formula & system & functional & remark & initial-state Ga 1s binding energy relative to the average for gallium in the defect-free film [eV] & ΔE$_{B}$(Ga 1s, initial state) with respect to the same site in the defect-free cell [eV] \\
\hline
a-InGaZnO$_{4}$ (cooling rate 270 K/ps) & Ga atom (bonded to 4 O; 3.55 Å from the defect) at interstitial H (charge +1; as a hydroxyl; nearest metals Ga at 2.4 Å, Zn at 2.5 Å, Zn at 2.6 Å, In at 2.9 Å and Zn at 2.9 Å) & r²SCAN & not checked against measurements; a learned potential made the glass; includes a lasting rearrangement of the glass; without the cell's charged background, about 0.2 eV higher per unit of positive charge; with the core hole its sign may differ & -0.08 & -0.10 \\